DFT results

When a (001) slab of PdSeO3 (#12) is calculated with r2SCAN+rVV10, the ionization potential (IP) is 5.11 eV.

We ran r2SCAN+rVV10 on a (110) slab of ZnBeTe2 (#122) and found that its ionization potential (IP) is 5.47 eV.

When the (11-20) surface of 27R-SiC (R3m) is calculated with r2SCAN+rVV10, the ionization potential (IP) is 5.62 eV. In experiments on SiC (cubic, F-43m), the ionisation energy is 7 eV (photoemission threshold).

We ran r2SCAN on the (110) surface of Pb3O4 (Pbam) and found that its ionization potential (IP) is 5.51 eV.